First-principles data

| Crystal | System | Theory | Remark | Mean energy of the lowest minority-spin Mo d level in the conduction band above the valence band edge [eV] | Lower band edge of the lowest minority-channel Mo d resonance in the conduction band with respect to the VBM [eV] | top of the lowest spin-minority Mo d-derived band in the CB, measured from the VBM [eV] | Occupancy of the lowest-energy minority-spin Mo d-like state in the CB [%] | Molybdenum share of the lowest minority-spin Mo d band in the conduction band [%] |
|---|---|---|---|---|---|---|---|---|
| ZnO (space group P63mc) doped with 2.6×10²¹ cm⁻³ Mo (6.25% of the Zn sublattice) | periodic array of neutral dopants, at the undoped r2SCAN lattice, site symmetry m, no spin-orbit coupling | HSE06 on r2SCAN geometries | not checked against measurements; another form is close in energy, and other methods may prefer it | 5.24 | 5.20 | 5.27 | 0.0 | 69 |